{"formula": "TaWO4 (tantalum tungsten oxide)", "sg": "Cm", "case": "neutral antisite W on the Ta sublattice, relative to the pure elements, supercell of 36 atoms", "xc": "PET-MAD-S 1.6 (machine-learned potential)", "remark": "doubtful: it includes the strain energy of another functional's geometry", "defect formation energy [eV]": 2.06}
{"formula": "MnCoPt2Ni2", "sg": "P2/m", "case": "(110) surface, 13.7 Å film", "xc": "PBEsol", "density of states within about 0.2 eV of the Fermi level [states/eV per atom]": 1.202, "spin polarisation near the Fermi level [%]": -14.19, "largest spin moment on one atom [μB]": 3.528}
{"formula": "Ti4MoC5 (titanium molybdenum carbide)", "sg": "R-3m", "case": "B replacing C (site 1 of 3), 1/20 substitution", "xc": "r2SCAN", "substitution energy [eV]": 1.30}
{"formula": "Zr6GeSb2", "sg": "P-62m", "case": "(10-10) surface, 6.5 Å film", "xc": "r2SCAN+SOC", "work function [eV]": 3.73}
{"formula": "intermetallic Ni4AgIn", "sg": "F-43m", "case": "Au replacing Ag, 1/4 substitution", "xc": "PBEsol", "remark": "not the ground state; doubtful", "substitution energy [eV]": -0.18}
{"formula": "intermetallic TaMo5 (11-20) surface", "sg": "P-3m1", "case": "6.7 Å slab", "xc": "EAM (force field)", "surface energy [J/m2]": 2.19}
{"formula": "intermetallic CsHg", "sg": "P-1", "case": "Zn replacing Hg (9-fold site), 1/16 substitution", "xc": "rev-vdW-DF2", "density of states within about 0.4 eV of the Fermi level [states/eV per atom]": 0.726}
{"formula": "trigonal Cl9Cs3Sb2", "sg": "P-3m1", "case": "Cd replacing Sb, 16.7% Cd substitution", "xc": "r2SCAN", "lattice constant a [Å]": 7.569, "lattice constant c [Å]": 9.247, "mean distance from the doped site to its 6 nearest neighbours [Å]": 2.651, "change in volume per atom [%]": -2.264}
{"formula": "Y4N3 (yttrium nitride)", "sg": "I4/mmm", "case": "(100)-oriented surface, 12.2 Å slab", "xc": "r2SCAN", "work function [eV]": 2.08}
{"formula": "Mo3NbS7Se", "sg": "Cm", "case": "neutral vacancy on the Mo sublattice (next to 5 S and 1 Se), relative to the pure elements, supercell of 24 atoms", "xc": "HSE06+D3(BJ)", "remark": "doubtful: it includes the strain energy of another functional's geometry", "defect formation energy [eV]": 6.74}
{"formula": "rocksalt CHf", "case": "Cd replacing Hf, 1/16 substitution", "xc": "PBEsol", "density of states within about 0.4 eV of the Fermi level [states/eV per atom]": 0.224}
{"formula": "intermetallic TiAu9 (010) surface", "sg": "C2/m", "case": "8.0 Å slab", "xc": "HSE06", "remark": "doubtful: it includes the strain energy of another functional's geometry", "surface energy [J/m2]": 1.21}
{"formula": "SrMoNiP2", "sg": "I-4m2", "case": "(100) surface, 3.9 Å film", "xc": "PBEsol", "remark": "doubtful: differences from other cells or methods may come from unequal k-meshes, smearings or other settings", "largest spin moment on one atom [μB]": 0.994}
{"formula": "In2Al9GeAs2Sb10", "sg": "Cm", "case": "far pair", "xc": "HSE06", "remark": "doubtful: it includes the strain energy of another functional's geometry", "interaction energy of the pair (negative for attraction) [eV]": 0.146}
{"formula": "Ni12P5 (nickel phosphide)", "sg": "P-1", "case": "neutral P self-interstitial, supercell size: 34 atoms, chemical potential limit: P-rich", "xc": "r2SCAN", "defect formation energy [eV]": 2.54}
{"formula": "intermetallic VNi2Al (110) surface", "sg": "P4/mmm", "case": "9.3 Å slab", "xc": "HSE06", "remark": "doubtful: the cells may be in different spin or electronic states, so their differences needn't come from the stated change", "work function [eV]": 4.51}
{"formula": "intermetallic Hf4Ir3Zn", "sg": "I4/mmm", "case": "neutral B in an interstitial position, relative to the pure elements, supercell of 32 atoms", "xc": "r2SCAN+SOC", "remark": "doubtful: it includes the strain energy of another functional's geometry", "defect formation energy [eV]": -0.36}
{"formula": "rock-salt SnTe", "sg": "Fm-3m", "case": "Cr substituting for Sn, 1 in 16", "xc": "HISS", "remark": "doubtful: the moment doesn't fit the electron count, so bands are partly filled on this k-mesh", "computed gap between filled and empty levels [eV]": 0.000, "net spin moment of the cell [μB]": 4.75, "largest spin moment on one atom [μB]": 4.411}
{"formula": "Cd5PbS3Te3", "sg": "Cm", "case": "neutral vacancy on the Cd sublattice (site 4 of 5), relative to the pure elements, supercell of 36 atoms", "xc": "PBEsol", "remark": "doubtful", "defect formation energy [eV]": 1.96}
{"formula": "H4K4Mo5O23Se2", "sg": "C2", "xc": "TM", "computed widest gap near the Fermi level [eV]": 2.949, "computed gap between filled and empty levels [eV]": 2.949}
{"formula": "intermetallic Ba2AuZn3", "sg": "Fmmm", "case": "Cu replacing Au, 1/4 substitution", "xc": "r2SCAN", "density of states within about 0.4 eV of the Fermi level [states/eV per atom]": 0.710}
{"formula": "Pd (0001) surface", "sg": "R-3m", "case": "13.6 Å slab", "xc": "PET-OMat-S (machine-learned potential)", "surface energy [J/m2]": 1.20, "experiment": "Pd (fcc, Fm-3m): mean surface energy = 2.1 J/m²"}
{"formula": "CaRhSi", "sg": "P4/nmm", "xc": "optB86b-vdW", "density of states within about 0.4 eV of the Fermi level [states/eV per atom]": 0.535}
{"formula": "intermetallic Hf2ZrNi", "sg": "Pnma", "xc": "r2SCAN", "volume [Å³/atom]": 19.6}
{"formula": "intermetallic Fe6Co (110) surface", "sg": "I4/mmm", "case": "9.9 Å slab", "xc": "PBEsol", "net moment [μB/atom]": 2.33}
{"formula": "Hf4Pt3Au", "sg": "Pm", "case": "Pd substituting for Au, 1 in 4", "xc": "r2SCAN", "lattice constant a [Å]": 5.449, "lattice constant b [Å]": 4.369, "lattice constant c [Å]": 6.340, "mean distance from the doped site to its 11 nearest neighbours [Å]": 2.913, "change in volume per atom [%]": -0.445}
{"formula": "SrGd2O4 (strontium gadolinium oxide)", "sg": "Fd-3m", "case": "Pb replacing Sr, 1/4 substitution", "xc": "LC-ωPBE", "computed widest gap near the Fermi level [eV]": 8.848, "computed gap between filled and empty levels [eV]": 8.848, "net spin moment of the cell [μB]": 56, "largest spin moment on one atom [μB]": 6.906}
{"formula": "Al2Ga5N5P2", "sg": "P1", "case": "neutral vacancy on the Al sublattice (4-fold site), supercell size: 28 atoms", "xc": "r2SCAN", "remark": "doubtful: the moment doesn't fit the electron count, so bands are partly filled on this k-mesh", "net spin moment of the cell [μB]": 0.502, "largest spin moment on one atom [μB]": 0.162}
{"formula": "Cd6S5Te", "sg": "C2", "case": "(100) surface, 12.6 Å film", "xc": "WC", "remark": "doubtful: it includes the strain energy of another functional's geometry", "surface energy [J/m2]": 0.46}
{"formula": "intermetallic RhCoZnGa", "sg": "F-43m", "case": "neutral antisite Ga on the Rh sublattice, relative to the pure elements, supercell of 32 atoms", "xc": "PBEsol", "remark": "doubtful", "defect formation energy [eV]": 1.39}
{"formula": "KNO2 (010) surface", "sg": "P2_1/c", "case": "9.5 Å slab", "xc": "HSEsol", "computed band gap [eV]": 4.23}
{"formula": "intermetallic ZrZn", "sg": "Pm-3m", "case": "Cu replacing Zn, 1/16 substitution", "xc": "SG4", "remark": "doubtful: it includes the strain energy of another functional's geometry", "substitution energy [eV]": 0.46}